Calculated properties

An F atom (bonded to I, and to Cu of the surface; F-I 2.13 Å, F-surface Cu 2.12 Å; one of 2 alike) of intact adsorbed IF5 on clean Cu(111) (θ = 1.14 nm⁻²) was studied in r2SCAN ΔSCF on r2SCAN+rVV10 geometries (remark: not checked against measurements; partly dissociated, with a bond stretched by over 18%), where its F 1s XPS chemical shift from F in the 1.89 Å F–I bond of gas-phase IF5 (work function of the adsorbate-free surface added) equals -4.72 eV, its initial-state part of the F 1s shift (relative to F bonded to I in gaseous IF5, 1.89 Å from its heavy neighbour, after adding the adsorbate-free surface's work function) equals -1.59 eV and its final-state (screening) part of the F 1s shift (relative to F bonded to I in gaseous IF5, 1.89 Å from its heavy neighbour, after adding the adsorbate-free surface's work function) equals -3.13 eV.

Within ωB97M-V//ωB97X-D3(BJ), e + SnCl2I2 → Cl + SnClI2+ + 2e (dissociative ionization, gas phase) (remark: not checked against measurements) is found to have a 0 K thermochemical threshold energy of 11.44 eV.

Within HSE06 ΔSCF on r2SCAN+rVV10 geometries, a surface Ga atom (bonded to 3 N, and to N of the adsorbate; level with the adsorbate-free surface's top heavy atom; Ga-N 1.92 to 1.95 Å, Ga-adsorbate N 2.02 Å; one of 2 alike) beside the adsorbed product of the step Hf(NMe2)4 → Hf(NMe2)3* + NMe2* on pristine GaN (10-10) facet (θ = 1.01 nm⁻²) (remark: its lab check passed, but had no case like this; the product may have lower forms) is found to have a XPS chemical shift of Ga 2p3/2 from the substrate component of 0.57 eV.

Within transition-state theory on rev-vdW-DF2//r2SCAN+rVV10, (cyclopentadienyl)tris(dimethylamido)hafnium adsorbed on AlN(0001) with a mixed 3:1 NH2:NH3 termination, one group on every top Al atom (slab cell with a surface area of 1.00 nm²) (remark: not checked against measurements; the polar slab has an unscreened field) is found to have a common logarithm of k_des in s⁻¹ for the molecularly adsorbed species leaving intact at 150 °C of 12.5.

the perovskite polymorph of SrHfO3 (SG Pnma, σ_ij = 0, pseudocubic a ≤ b ≤ c) was studied in r2SCAN+rVV10, where its cell length a equals 4.071 Å, its b-axis lattice constant equals 4.078 Å, its unit-cell edge length c equals 4.078 Å and its V/f.u. equals 67.69 Å^3.

Within B2GP-PLYP-D3(BJ)//ωB97X-D3(BJ), the gas-phase dissociation nBuSH → nPr + CH2SH (parent molecule: 1-butanethiol) (remark: not checked against measurements) is found to have an energy required to break the bond at T = 0 K of 3.41 eV.

Within HSE06 ΔSCF, an O atom (bonded to 4 Al at 1.75 to 2.05 Å; 4.6 Å into the amorphous Al2O3 from the interface) in a stack of amorphous-Al2O3/bixbyite-In2O3(001) stack (remark: atoms' shifts narrowly missed their lab check; one small model of the interface; includes this model's interface dipole) is found to have a core-level O 1s binding-energy shift (relative to the mean line inside the bixbyite In2O3) of 1.32 eV.

Interstitial C in beta-Si3N4 [P63/m] (net spin 1 μB at charge -3 and 0 μB at charge -4, in a metastable form at charge -3) was studied in DD-r2SCAN (remark: one charge is never the lowest (negative U); the same atoms are lower as another defect; an unsure charge correction; such values missed their lab check), where its energy released on relaxing charge state -3 from the equilibrium geometry of charge state -4 to its own equals 1.37 eV, its Huang–Rhys factor in charge state -3, starting from the geometry of charge state -4 equals 20, its effective phonon energy at charge -3, -3/-4 configuration coordinate equals 64 meV, its energy released on relaxing charge state -4 from the equilibrium geometry of charge state -3 to its own equals 1.68 eV, its Huang–Rhys factor in charge state -4, starting from the geometry of charge state -3 equals 20 and its effective phonon energy at charge -4, -3/-4 configuration coordinate equals 80 meV.

Within transition-state theory on HSE06-D3(BJ)//r2SCAN+rVV10 with a ωB97M-V cluster correction, the reaction SiHCl* → Si* + HCl(g) (elimination from an adsorbed fragment; the group's Cl leaves with one of its own H atoms) bridging the two atoms of one dimer (Ge and Ge) on H-terminated Si(001)-(2×1) with one monolayer of Ge on top, bare only at the reaction site (lateral cell area of 2.36 nm²) (remark: not checked against measurements) is found to have a log₁₀ of the first-order rate constant for barrier crossing at 400 °C, in s⁻¹ of -6.5, a log₁₀ of the first-order rate constant for barrier crossing at 600 °C, in s⁻¹ of -1.8, a log₁₀ of the first-order rate constant for barrier crossing at 800 °C, in s⁻¹ of 1.1 and a log₁₀ of the first-order rate constant for barrier crossing at 1000 °C, in s⁻¹ of 3.1.

Shear displacement of 1/3[2-1-10] across the (01-11) slip plane in molybdenum monophosphide (MoP) [P-6m2] was studied in DFT (r2SCAN) (remark: not checked against measurements), where its γ_us (normal and lateral relaxation) equals 2047 mJ/m² and its normalised shear displacement at the peak of the γ-line, relaxed laterally and along the normal equals 0.52.

Within harmonic transition-state theory on optB88-vdW//rev-vdW-DF2, the reaction Mo(CH2CHCH2)Cp(CO)2* + O* → Mo(cyclo[CCHCHCHCH])(CH2CHCH2)(CO)2* + OH* on Mo(111) (remark: the same calculation in rev-vdW-DF2 missed its lab check on barriers; a lower minimum lies just before the saddle) is found to have a log10 of the forward rate constant in site⁻¹ s⁻¹ at 200 °C and unit coverages of 10.1, a log10 of the forward rate constant in site⁻¹ s⁻¹ at 300 °C and unit coverages of 10.6 and a log10 of the forward rate constant in site⁻¹ s⁻¹ at 400 °C and unit coverages of 10.9.

A C atom (bonded to 3 H and C; one of 3 alike) of intact adsorbed AlEt3 on (2×2)-O_hcp/Ru(0001) at θ_O = 0.25 (θ = 0.99 nm⁻²) was studied in r2SCAN ΔSCF on r2SCAN+rVV10 geometries (remark: not checked against measurements), where its core-level C 1s binding-energy shift (relative to C bonded to 3 H and C in gaseous AlEt3, after adding the adsorbate-free surface's work function) equals -1.27 eV, its initial-state part of the C 1s shift (relative to C bonded to 3 H and C in gaseous AlEt3, after adding the adsorbate-free surface's work function) equals 1.40 eV and its final-state (screening) part of the C 1s shift (relative to C bonded to 3 H and C in gaseous AlEt3, after adding the adsorbate-free surface's work function) equals -2.67 eV.

Within r2SCAN+rVV10//rev-vdW-DF2, the bond scission of adsorbed WOBr that gives WBr* and O* on tungsten (110) (remark: this method puts whole depositions too far uphill) is found to have a reaction energy at infinite separation of the adsorbed species of -0.02 eV.

the aqueous conversion of [Fe(C2H3O2)(OH)(H2O)4]⁺ (octahedral, sextet, ligand bound by 1 carboxyl O) to [Fe(C2H3O2)(OH)(H2O)3]⁺ (octahedral, sextet, ligand bound by 2 carboxyl O) (balanced by liquid water; ligand, in any protonation state: acetate) was studied in PBE0-D3(BJ)/SMD//B3LYP-D4 with no outer waters (remark: not checked against measurements), where its standard ΔG at 25 °C equals 0.2 kJ mol⁻¹.

Within r2SCAN-D4/SMD//B3LYP-D4, the aqueous Si(OH)F2-H + HF2⁻ reaction (Si-H bond broken) (3 additional explicit H₂O, etchant at 1 mol L⁻¹, associative reaction path) (remark: this method missed its lab check) is found to have a ΔG‡(25 °C, largest rise from reactants or any earlier minimum, incl. off-path) of 39.6 kJ mol⁻¹ and a log₁₀(k_TST/s⁻¹) per bond (25 °C, [etchant] = 1 M) of 5.8.

Within DFT (r2SCAN), a Si dangling bond (backed by three Si, a centre of the Pb family) near the interface of Si(001) with a nitrided SiO2 layer (1.0 Å into Si from interface 1, E_F = E_VBM(Si), H2 molecule reference) (remark: one site in one model; not checked against measurements) is found to have a defect formation energy with the hydrogen-passivated site as the starting structure, charge 0 of 0.90 eV and a defect formation energy with the hydrogen-passivated site as the starting structure, charge -1 of 1.72 eV.

A Zn atom (with a share of the trapped electrons; neighbours O at 1.98, 2.12 and 2.18 Å; nearest metal Zn at 2.47 Å; 3.6 Å from the defect) at interstitial H (charge -1; as a hydroxyl; nearest metals Ga at 2.5 Å, Ga at 2.6 Å, Ga at 2.6 Å, In at 2.7 Å and Ga at 3.4 Å) in amorphous In-Ga-Zn oxide (In:Ga:Zn = 1:2:1) was studied in DFT (r2SCAN) (remark: not checked against measurements; a learned potential made the glass; metals trap two of the electrons, and in HSE06 such forms are almost never as stable as charge +1; includes a lasting rearrangement of the glass; without the cell's charged background, about 0.2 eV higher per unit of positive charge; with the core hole its sign may differ), where its initial-state Zn 1s core-level binding energy shift relative to the Zn average in the defect-free film equals 0.99 eV and its initial-state ΔBE(Zn 1s) vs. the same atom without the defect equals 0.85 eV.

The H-H pair (H_{i}–H_{i}) in hafnon (hafnium(IV) silicate) (charge -1, spin 1/2, about C2 symmetry, nucleus: Hf with 8 O at 2.11 to 2.31 Å, 3.1 Å from the atom with the most spin, mean of 2 alike) was studied in PBEsol on HSE06 geometries (remark: this charge is never the stable one), where its net spin within the atom's Voronoi cell equals 0.004 electrons.

Within PBEsol on HSE06 geometries, the Zn-Cu pair (Zn_{Si}–Cu_{i}) in c-elemental silicon (charge 0, spin 1/2, about Cs symmetry, nucleus: Cu with 1 Zn at 2.32 Å and 7 Si at 2.52 to 2.89 Å, part of the defect, 2.53 Å from the atom with the most spin) (remark: transition-metal guests' couplings missed their lab check; the orbital term is left out, and may be large) is found to have a ⁶³Cu anisotropic HFCC T with A∥ = A_iso + 2T of -16.9 MHz.

An O atom (in O3Ru; bonded to Ru, and to Rh of the surface; one of 2 alike) of reacted RuO4 (split into O3Ru (on Rh) and O (on Rh)) on clean Rh(111) (θ = 1.01 nm⁻²) was studied in RPBE ΔSCF on r2SCAN+rVV10 geometries (remark: not checked against measurements; other products may be lower), where its O 1s binding energy shift relative to O bonded to Ru in gas-phase RuO4 (work function of the adsorbate-free surface added) equals -4.46 eV.

Within LAK + Landauer transport, the Σ17 (334)[1-10] symmetric tilt grain boundary in CsCl-type NiAl (remark: the same calculation in r2SCAN missed its lab check on pure metals' clean boundaries) is found to have a resistance–area product (RA) of 0.630 fΩ m², a mean probability of electron backscattering at the interface of 40.3 % and a Landauer G/A of 0.6397 ×10¹⁵ S/m².

antipolar orthorhombic (Pbca) Hf0.5Zr0.5O2 doped with 6.25 cat.% Y, charge-compensated by oxygen vacancies on 1.56% of the O sites (epitaxially strained to the (001) plane of the polar phase at -3% biaxial strain, in its own lowest-energy orientation, single Hf15Zr15Y2O63 SQS) was studied in DFT (r2SCAN) (remark: not checked against measurements), where its energy difference from the polar Pca2_1 film, E − E_film(Pca2_1) equals -80.1 meV per formula unit.

Within hybrid DFT (HSE06), Si on Ga's site with added H near the interface of amorphous SiO2 on amorphous InGaZnO4 (model 2) (4.2 Å into the amorphous InGaZnO4 from interface 1) (remark: one site in one model; shallow levels aren't counted) is found to have a stable charge state across the a-InGaZnO4 band gap of 2 e.

Within transition-state theory on HSE06-D3(BJ)//r2SCAN+rVV10, the reaction O-[C4H12NSi]* + Ru(EtCp)2 → O-Ru(EtCp)* + [C4H12NSi]EtCp (Ru(EtCp)2 = bis(ethylcyclopentadienyl)ruthenium) at a full inhibitor layer of bis(dimethylamino)dimethylsilane (bound by SiMe2(NMe2)2 + H* → SiC4H12N* + C2H7N; 2.1 per nm²) on amorphous SiO2 with 4.1 OH per nm² (1.45 nm² cell, gas at 10 Pa) (remark: not checked against measurements; from a constrained structure, not a true saddle; one patch of a glass that a learned potential made; the slab has a lower form; with estimated vibrations) is found to have a log k (base 10, k in s⁻¹) for the surface reaction from the adsorbed state at 250 °C of -32.6.